Calculations on ZrGe2O6 in P42/mnm with r2SCAN+rVV10 yield a Wulff-shape surface energy Σγ_hkl A_hkl/ΣA_hkl of 0.87 J m⁻², a Wulff area fraction of the main facet family of 91 %, an equilibrium crystal shape (ECS) flatness of 1, an elongation of the equilibrium morphology of 1.22, an equilibrium crystal shape (ECS) sphericity Ψ of 0.87 and a formation energy of a 5-nanometer particle of -2.344 eV per atom.
With HSE06 hybrid DFT, we obtain for Al2Ge3Mg3O12 garnet a computed lowest direct bandgap of 5.59 eV.
With r2SCAN meta-GGA, we obtain for Ba4ZrNb9O18 in I4/mmm an elongation of the equilibrium morphology of 1, an equilibrium crystal shape (ECS) flatness of 1.188, a Wulff area fraction of the main facet family of 42 %, a Wulff-shape surface energy Σγ_hkl A_hkl/ΣA_hkl of 1.36 J m⁻², a formation energy of a 5-nanometer particle of -2.734 eV per atom and an equilibrium crystal shape (ECS) sphericity Ψ of 0.87.
Calculations on Cu2HgSiSe3S in Cm with HSE06 hybrid DFT yield a computed lowest direct bandgap of 1.08 eV and a computed band gap with SOC of 1.04 eV.
With r2SCAN+rVV10, we obtain for LaNiI in P63/mmc a formation enthalpy of -1.0 eV per atom.
Calculations on MgO4Se in #63 with optB86b-vdW yield a formation enthalpy of -1.5 eV per atom. In experiments on MgO4Se (phase not stated), the formation enthalpy is -971.32 kJ/mol (powder, 298.15 K, solution calorimetry).
Calculations on Ni2Pt3Sr in #191 with r2SCAN meta-GGA yield a ρ_calc of 12.94 g/cm^3, an energy above the lowest-energy combination of other phases of 23 meV per atom, a crystal binding energy relative to isolated atoms of 5.20 eV per atom and a DOS at the Fermi level of 0.59 per eV per atom.
Calculations on Ge3S2Te in #156 with HSE06 hybrid DFT yield a computed Eg of 0.8 eV.
With r2SCAN meta-GGA, we obtain for Co4Ga11Mn9 in #12 a bulk modulus of 102 GPa.
With r2SCAN meta-GGA, we obtain for Ag2BaBi2 in #129 a magnetic moment per atom of 0.0 μ_B/atom.
With DD-RSH-CAM with spin-orbit coupling, we obtain for CaIn2S4 in #74 a computed excess of the smallest direct bandgap over the fundamental bandgap at the DD-RSH-CAM level of 0.00 eV.
Calculations on MgPd6Si4 in #187 with r2SCAN meta-GGA yield a bulk modulus of 165 GPa.
Calculations on AsS2Te in #1 with DD-RSH-CAM with spin-orbit coupling yield a computed Eg of 2.8 eV.
Calculations on Ag2GeSe2Te2Zn in #5 with HSE06 hybrid DFT yield a computed Eg of 0.6 eV.
Calculations on Lu3O7Sb in #63 (start: r²SCAN) with GW (G0W0@r2SCAN) yield a computed Eg of 5.1 eV.
Calculations on CsGaS3 in #14 with r2SCAN+rVV10 yield a G-modulus of 8 GPa and an E-modulus of 22 GPa.
With the study of adsorption in HSE06 (starting from r2SCAN's structures), we obtain for the (11-20) surface of AlSiCN in P3m1 a HSE06-calculated hydrogen adsorption energy ΔE_H of -0.69 eV.
With r2SCAN+D4, we obtain for SScSe2 in #63 an isolated-layer ionization energy IE (work function if metallic) of 5.09 eV, a ΔE_vac across an isolated layer of 0.00 eV, a computed bandgap difference ΔEg (isolated layer minus bulk crystal) of 0.00 eV, an areal magnetization of an isolated monolayer of 0 μB per nm² and an exfoliation energy normalised by in-plane area of 21.7 meV/Å².
With r2SCAN+U+rVV10, we obtain for the (110) surface of Sr2V3O9 in Cc (remark: may be polar) an E_surf of 1.0 J m⁻².
Calculations on the (311) surface of BaSrInNbO6 in F-43m with r2SCAN meta-GGA yield an E_surf of 1.2 J m⁻².
Calculations on the Cu2Ge2Li5(0001) surface in #164 with r2SCAN meta-GGA yield a r2SCAN E_ads(H2O, molecular) of -0.58 eV.
With HSE06 hybrid DFT, we obtain for As4Ga4HgS in #82 a computed Eg of 0.9 eV.
With r2SCAN, quasi-harmonic to first order, we obtain for C2NbSc in #166 an average linear CTE at 300 K (r2SCAN) of 7.0 10⁻⁶/K, an average linear thermal expansion coefficient from 300 to 1000 K calculated with r2SCAN of 8.4 10⁻⁶/K, a thermodynamic Gruneisen parameter γth at T = 300 K from the r2SCAN meta-GGA of 1.87 and a constant-volume thermal pressure coefficient at 300 K from the r2SCAN functional of 4.81 MPa/K.
With r2SCAN+rVV10, we obtain for the PtTe(2 1 1) surface in #84 an E_surf of 1.0 J m⁻².
Calculations on the In2Na2O6Pb(0 0 1) surface in #12 with r2SCAN meta-GGA yield an E_surf of 0.6 J m⁻².
With r2SCAN meta-GGA, we obtain for the (010) surface of MgAlH5 in C2221 an ionization energy (IE) calculated with a semilocal XC functional of 5.67 eV and a semilocal electron affinity χ = E_vac − EC of 1.75 eV.
With G0W0@r2SCAN, we obtain for B6P in #166 (start: r²SCAN) a smallest direct quasiparticle gap from G0W0 on top of r2SCAN of 3.63 eV and a lowest direct bandgap relative to the fundamental bandgap (one-shot GW from r2SCAN) of 0.27 eV.
Calculations on MoO6TeZn in #18 with r2SCAN+D4 (remark: without LO-TO splitting) yield a highest optical phonon frequency at Γ of 982 cm-1.
Calculations on Y8Sc7InO24 in P-1 with r2SCAN0 yield a magnetic moment per atom of 0.0 μ_B/atom.
With r2SCAN meta-GGA, we obtain for SrRhAs in P213 a formation enthalpy of -1.0 eV per atom.
With r2SCAN meta-GGA, we obtain for AlC2SnV4 in #187 a magnetic moment per atom of 0.0 μ_B/atom.
With r2SCAN meta-GGA, we obtain for orthorhombic Mo3O12Sc2 a ρ_calc of 3.06 g/cm^3, an energy above the lowest-energy combination of other phases of -67 meV per atom and a crystal binding energy relative to isolated atoms of 6.14 eV per atom.